Calculated properties

Compound & Symmetry & System & Theory & Remark & Surface energy γ [J/m²] \\
\hline
Zr4ZnGa(101) surface & P4/mcc, #124 & t_film = 6.1 Å & r2SCAN+SOC & doubtful: it includes the strain energy of another functional's geometry & 1.75 \\
PtB & P-3m1 & (10-10) surface, 10.6 Å film & HSE06 hybrid DFT & doubtful: it includes the strain energy of another functional's geometry & 1.73 \\
Ti6CoCu & I4/mmm & (100) surface, 10.5 Å film & DFT (PBEsol) & - & 1.99 \\
ScAu2Si(001) surface & Cmcm, #63 & t_film = 13.9 Å & LDA (VWN) & doubtful: it includes the strain energy of another functional's geometry & 1.75 \\
Ta3Ge2(100) surface & P4/mbm, #127 & t_film = 13.6 Å & r2SCAN+SOC & - & 2.13 \\
BaCuCrAs2(100) surface & I-4m2, #119 & t_film = 4.1 Å & PET-OMat-S (machine-learned potential) & - & 0.68 \\
AgCu2Al4(10-11) surface & R-3m, #166 & t_film = 12.0 Å & PET-OMAD-S (machine-learned potential) & - & 1.15 \\
Ge3SeTe2(11-20) surface & P3m1, #156 & t_film = 6.1 Å & BEEF-vdW & doubtful: it includes the strain energy of another functional's geometry & 0.36 \\
Ti2TaNi2Al5(100) surface & P4/mbm, #127 & t_film = 12.9 Å & HSE12s & doubtful: it includes the strain energy of another functional's geometry & 1.63 \\
BeSiSb2(110) surface & I-42d, #122 & t_film = 8.2 Å & HSE06 hybrid DFT & doubtful: it includes the strain energy of another functional's geometry & 0.83 \\
Nb5Te4(110) surface & I4/m, #87 & t_film = 7.3 Å & HSE06 hybrid DFT & doubtful: it includes the strain energy of another functional's geometry & 0.44 \\
Nb2VMo(110) surface & F-43m, #216 & t_film = 4.5 Å & HSE06 hybrid DFT & doubtful: it includes the strain energy of another functional's geometry & 2.49 \\
RhAg3Zn4(110) surface & P4/mmm, #123 & t_film = 8.6 Å & r2SCAN+D3(BJ)-ATM & doubtful: it includes the strain energy of another functional's geometry & 1.43 \\
RbMgSbBr6(11-20) surface & P312, #149 & t_film = 3.5 Å & DFT (PBEsol) & doubtful: the cell's symmetry or starting geometry may have kept it from a lower structure & 0.17 \\
C54 titanium digermanide(001) surface & - & t_film = 4.4 Å & PET-OMat-S (machine-learned potential) & - & 1.21 \\
L10 VPt(110) surface & - & t_film = 17.0 Å & MACE-MPA-0 (machine-learned potential) & - & 2.45 \\